HSE06 predicts that N on S's site in zinc-blende CdS [F-43m] (remark: this charge state isn't settled) has a dNN(N–S) at q = +3 of 1.57 Å, a nitrogen displacement from the lattice site in the +3 charge state of 1.04 Å, a dNN(N–S) at q = +2 of 1.66 Å and a nitrogen displacement from the lattice site in the +2 charge state of 1.29 Å.